formula  case  method  remark  core-level Hf 4f7/2 binding-energy shift (relative to the substrate's own line) [eV]
amorphous HfO₂ with 6.7 OH groups/nm²  surface Hf atom (bonded to 6 O, and to F of the adsorbate; 3.3 Å below the adsorbate-free surface's top heavy atom) beside intact adsorbed SF4, adsorbed at an areal density of 0.84/nm²  PBEsol ΔSCF on r2SCAN+rVV10 geometries  its lab check passed, but had no case like this; one small patch, and a learned potential made the glass; less sure for a transition metal in a compound  0.33